Q: What does LAK on r²SCAN geometries give for an O atom (bonded to 4 In; to 3 In without the defect; 2.63 Å from the defect) at an O vacancy holding two H (charge 0; as two H on metals; the missing O was bonded to 3 In; nearest metals In at 2.0 Å, In at 2.1 Å, In at 2.2 Å, In at 3.3 Å and Zn at 3.3 Å) in amorphous indium zinc oxide with an atomic In:Zn ratio of 5:1 (remark: such values missed their lab check; a learned potential made the glass)?
A: The ¹⁷O C_Q is 2.28 MHz.

Task: estimate the r²SCAN on HSE06 geometries result for a defect pair of La on the Zr site and F on the O site in ordered Hf$_{0.5}$Zr$_{0.5}$O$_{2}$ (Pc) (polar orthorhombic phase, Hf and Zr in alternate (001) planes, charge +1, spin 1/2, on the O site with 2 Hf and 1 Zr at a mean 2.11 Å, about C1 symmetry, nucleus: Hf with 7 O at 2.02 to 2.27 Å, 4.02 Å from the atom with the most spin) (remark: a lower, rearranged state exists; the isotropic part lacks core polarization).
Answer: ¹⁷⁷Hf isotropic hyperfine parameter a$_{iso}$ 11.9 MHz and ¹⁷⁷Hf dipolar HFC A$_{dip}$ (A∥ = A$_{iso}$ + 2A_dip) 5.16 MHz